Calculated properties

With r²SCAN+rVV10, we obtain for a t-ZrO2 (101) slab in vacuum (P42/nmc, 10 cation layers) (bare slab, Miller indices for a 3.6 × 3.6 × 5.2 Å cell) (remark: not checked against measurements) a ⟨M–O⟩ bond length of 3-coordinated surface O atoms of 2.24 angstrom, an average Bader charge of surface O_3c of -1.34 e, a ⟨M–O⟩ bond length of 4-coordinated surface O atoms of 2.21 angstrom and an average Bader charge of surface O_4c of -1.34 e.